| Crystal | System | Method | Remark | Change in adsorption energy relative to the clean surface (positive = weaker binding) [eV] |
|---|---|---|---|---|
| SiH3SiH2 adsorbed on Ru(0001) precovered with 5.9 O per nm² | 1.02 nm² cell | optB88-vdW//rev-vdW-DF2 | the same calculation in rev-vdW-DF2 missed its lab check on clean surfaces; an adsorbate has partly split; an adsorbed state may be short-lived | 1.06 |
| Cu(dmap)2 adsorbed on Al-terminated θ-CuAl2(001) precovered with 3.8 CH3 per nm² | 1.83 nm² cell, dmap: 1-dimethylamino-2-propoxide | r2SCAN+rVV10//rev-vdW-DF2 | the same calculation in rev-vdW-DF2 missed its lab check on clean surfaces; the surface itself rearranges; the layer rearranges into a higher form than its reference, and a lower one may exist; the search may have missed a lower arrangement of the layer; it binds differently on the clean surface | -0.28 |